Calculated properties

[optB88-vdW] tetragonal KCu4S3 (space group P4/mmm, No. 123), ε_biax = +1% in the (001) plane: mean density of states in a window of roughly ±0.2 eV centred on E_F = 0.501 states/eV per atom
[rev-vdW-DF2] trigonal SnSeTe (space group P3m1, No. 156), keeping the PtSeTe lattice: mean density of states in a window of roughly ±0.2 eV centred on E_F = 0.397 states/eV per atom, mean Fermi velocity ⟨v_F⟩ = 9.625 10⁵ m/s
[r2SCAN meta-GGA] rhombohedral PtCo (space group R-3m, No. 166), keeping the PtRu lattice: mean density of states in a window of roughly ±0.2 eV centred on E_F = 0.906 states/eV per atom, mean Fermi velocity ⟨v_F⟩ = 4.119 10⁵ m/s, spin polarization near E_F = -60.89 %, max. atomic spin moment m_s = 2.090 μ_B [lab value: unstrained PtCo (CuAuI type, P4/mmm): ordered moment 1.6 μB (for Co, atomically ordered)]
[vdW-DF3-opt2] trigonal TiNb3CN3 (space group P3m1, No. 156), -2.4% uniaxial strain parallel to [11-20]: mean density of states in a window of roughly ±0.2 eV centred on E_F = 0.415 states/eV per atom